First-principles data

DFT (PBE) predicts that As3Ga7InP5 (Cm) has an average volume per atom of 22.6 A^3/atom.
r²SCAN+rVV10 gives a nanosheet of SeTeW (remark: doubtful) an electron effective mass of 0.52 m₀.
DFT (PBEsol) predicts that S4SnSr2 (Ama2) (-1% uniaxial strain along [100]) has an electron effective mass of 0.41 m₀.
rigid-ion Morse (force field) gives BaSrZr2O6 (Amm2) (+3% biaxial strain in the (001) plane) (remark: doubtful) an average volume per atom of 15.1 A^3/atom.
r2SCAN meta-GGA predicts that Pb5S4Se (Immm) has a calculated lowest direct bandgap of 0.737 eV.
DFT-LDA predicts that Ga2O4Pb (Cc) (+0.75% biaxial strain in the (001) plane) has an energy relative to the unstrained structure of 0.747 meV per atom and a mean biaxial stress (tension positive) of 1.089 GPa.
PET-OMAD-S (machine-learned potential) predicts that GaAlN2 (R-3m) has an average volume per atom of 8.9 A^3/atom.
MACE-MPA-0+D3(BJ) (machine-learned potential) predicts that Sn2Ge3SiN8 (C2) (+3.6% biaxial strain in the (001) plane) has an average volume per atom of 12.9 A^3/atom.
PBE+D4 predicts that CuPt-ordered AsGa2P has an average volume per atom of 21.5 A^3/atom.
SevenNet-0 (machine-learned potential) predicts that PbSn3Te4 (Pm-3m) has a ΔHf of -0.35 eV/atom.
DFT-LDA predicts that Cu2HIO (Pnma) (at 16 GPa) (remark: doubtful: the gap is so narrow that the bands may be crossed or inverted) has a calculated band gap of 0.13 eV.
DFT (PBEsol) gives Ba2TiSnO6 (Pmm2) an a-axis length of 4.056 angstrom, a b-axis length of 8.059 angstrom, a cell parameter along the c axis of 4.111 angstrom, a crystal density of 6.638 g cm⁻³ and a mean nearest-neighbor separation of 2.129 angstrom.
vdW-DF-cx gives spinel Hf3N4 a calculated band gap of 0.81 eV. When Hf3N4 (cubic Th3P4 type, I-43d) is measured, the band gap is 1.8 eV (nearly direct; spectroscopy combined with theory, soft X-ray spectroscopy).
PBE+D3(BJ) predicts that Br3I3Ru2 (Amm2) (+2.4% biaxial strain in the (100) plane, other dimensions held) has a mean nearest-neighbor separation of 2.583 angstrom, a min. Ru–1NN distance of 2.540 angstrom and a longest Ru bond length in the first coordination shell of 2.989 angstrom.
PET-OMat-S (machine-learned potential) predicts that NiSiV (F-43m) has a ΔHf of -0.36 eV/atom.
r2SCAN meta-GGA predicts that PbSnTe2 (Pmm2) has an average volume per atom of 33.9 A^3/atom.
WC predicts that P4TlY3Zn (P-43m) (-1.6% biaxial strain in the (001) plane) has an average volume per atom of 28.7 A^3/atom.
HSE06@PBE gives Al3GaIn2N6 (P3m1) a calculated band gap of 2.09 eV.
DFT (PBEsol) predicts that Nb6InSi (Pm-3) has a crystal density of 8.457 g cm⁻³, a mean nearest-neighbor separation of 2.583 angstrom, an a-axis length of 5.161 angstrom and an avg. NN distance at the Si site (12 neighbors) of 2.864 angstrom.
RPBE gives Pb2HfZrO6 (R3m) (at 6 GPa) an electron effective mass of 0.34 m₀.
vdW-DF-cx gives ZnSiPAs (R3m) (-1% biaxial strain in the (0001) plane) an average volume per atom of 20.5 A^3/atom.
r²SCAN+rVV10 gives a nanosheet of AlN an E_vac − E_VBM of 5.57 eV.
revPBE predicts that AgInSi (I4mm) has a D(E) averaged from about 0.2 eV below to about 0.2 eV above EF of 0.407 states/eV per atom and an average Fermi velocity of 10.40 10⁵ m/s.
DFT (PBEsol) predicts that wurtzite OZn (P63mc) (on the lattice of MgO) has a mean nearest-neighbor separation of 1.976 angstrom and an avg. NN distance at the Zn site (4 neighbors) of 1.978 angstrom.